formula & symmetry & system & functional & remark & result \\
\hline
Zr$_6$FeAs$_2$ & P-62m, #189 & phosphorus incorporated on the arsenic sublattice, on 1 of 6 sublattice sites & LDA & - & electronic DOS in a window of about ±0.4 eV centered on the Fermi energy 0.922 states/eV per atom \\
Y$_5$NiSe$_4$ & I4/m, #87 & - & rVV10 & - & electronic DOS in a window of about ±0.4 eV centered on the Fermi energy 0.642 states/eV per atom \\
FeNi$_6$Al & P4/mmm, #123 & - & LDA & - & electronic DOS in a window of about ±0.4 eV centered on the Fermi energy 0.848 states/eV per atom; electron spin polarization in an energy window around E$_F$ -28.48 %; maximum local spin moment 2.740 μ_B \\
Hf$_2$Ge & I4/mcm, #140 & bismuth incorporated on the hafnium sublattice, on 1 of 16 sublattice sites & LDA & - & electronic DOS in a window of about ±0.4 eV centered on the Fermi energy 0.470 states/eV per atom \\
Mg$_2$AuZn$_3$ & R-3m, #166 & lead incorporated on the magnesium sublattice, Pb doping level: 25% & r2SCAN+SOC & - & electronic DOS in a window of about ±0.4 eV centered on the Fermi energy 0.281 states/eV per atom \\
Chevrel-phase Mo$_6$BiSe$_8$ & - & neutral selenium monovacancy (3-fold site), supercell size: 30 atoms & vdW-DF3-opt2 & - & electronic DOS in a window of about ±0.4 eV centered on the Fermi energy 0.448 states/eV per atom \\
Ag$_4$Sn$_3$Se$_8$ & R-3m, #166 & - & OFR2 & - & electronic DOS in a window of about ±0.4 eV centered on the Fermi energy 0.286 states/eV per atom \\
Y$_2$AuCuSi$_2$ & P-6m2, #187 & neutral silicon monovacancy (next to 3 Au), supercell size: 24 atoms & r²SCAN & - & electronic DOS in a window of about ±0.4 eV centered on the Fermi energy 0.459 states/eV per atom \\
vanadium aluminum carbide MAX phase & - & lead incorporated on the vanadium sublattice, Pb doping level: 25% & HSE06 & doubtful: the cells may differ in a second way, such as a distortion that only some of them made, so their differences needn't come from the stated change & electronic DOS in a window of about ±0.4 eV centered on the Fermi energy 0.411 states/eV per atom \\
spinel MgV$_2$O$_4$ & Fd-3m, #227 & calcium incorporated on the vanadium sublattice, Ca doping level: 25% & GGA-PBEsol & not the ground state & electronic DOS in a window of about ±0.4 eV centered on the Fermi energy 0.520 states/eV per atom; electron spin polarization in an energy window around E$_F$ 90.80 %; total magnetic moment per cell 5 μ_B; maximum local spin moment 1.316 μ_B \\
HfMoPt4Si6 & Pm & Ga substituting for Si (next to 2 Hf, 2 Mo and 2 Pt), 1 in 12 & GGA-PBEsol & - & electronic DOS in a window of about ±0.4 eV centered on the Fermi energy 0.321 states/eV per atom \\
Ag$_4$BiSb & F-43m, #216 & silicon incorporated on the bismuth sublattice, on 1 of 4 sublattice sites & LDA & - & electronic DOS in a window of about ±0.4 eV centered on the Fermi energy 0.413 states/eV per atom \\